{"formula": "InGaZnO4 (amorphous)", "case": "Ga atom (bonded to 4 O; 3.82 Å from the defect) at an O vacancy holding one H (charge -1; as H on metal; the missing O was bonded to 3 In and 1 Ga; nearest metals In at 2.1 Å, In at 2.3 Å, Ga at 2.4 Å, In at 2.6 Å and Ga at 3.7 Å)", "xc": "DFT (r2SCAN)", "remark": "such values missed their lab check; a learned potential made the glass; metals trap two of the electrons, and in HSE06 such forms are almost never as stable as charge +1", "NQCC C_Q for Ga-71 [MHz]": -16.7, "η (EFG)": 0.68}